First-principles data

Compound  Case  Functional  Remark  Desorption energy of the gaseous product [eV]
Ge(111), with one H on each top Ge atom  etch step (*Ge)SiBr3 + Br(g) → *Ge• + SiBr4(g) (Br• breaking the last Si-Ge back bond, from the Si side), 1.25 nm² cell  rev-vdW-DF2//r2SCAN+rVV10  not checked against measurements; its electronic state is in doubt  0.31
amorphous SiO₂ with an areal fluorine density of 4.1 atoms/nm²  etch step (*O)SiF3 + ClF3(g) → *OClF2 + SiF4(g) (ClF3 breaking the last Si-O back bond; once the site has reacted with 2 HF), initial coordination shell of the reacting Si: 3 F at 1.56, 1.57 and 1.57 Å plus 1 O at 1.60 Å, scissile bond 1.60 Å, supercell area 1.45 nm²  HSE06-D3(BJ)//r2SCAN+rVV10 with a ωB97M-V cluster correction  not checked against measurements; a better way to the gas may need less; one patch of a glass that a learned potential made; one site of one small amorphous model; the surface is metastable, as it has a lower form  0.38